Within r2SCAN+rVV10, NbCl5 on clean Ge(100)-p(2×2) with buckled dimers (coverage 0.78 per nm², intact) (remark: partly dissociated, with a bond stretched by over 18%) is found to have a shortest Nb_ads–Ge_surf bond distance of 2.75 Å, a shortest Cl_ads–Ge_surf bond distance of 2.33 Å and a largest-magnitude change in Nb-Cl bond length on adsorption (signed) of 0.492 Å.